First-principles data

1. a-In–Ga–Zn–O with cation ratio In:Ga:Zn = 3:1:2, O atom (bonded to 2 In, 1 Ga and 1 Zn; 3.72 Å from the defect) at interstitial H (charge +1; as a hydroxyl; nearest metals Zn at 2.4 Å, In at 2.5 Å, Zn at 2.7 Å, In at 2.8 Å and Ga at 2.8 Å): HSE06 on r2SCAN geometries (remark: such values missed their lab check; a learned potential made the glass) C_Q (e²qQ/h) of ¹⁷O 4.52 MHz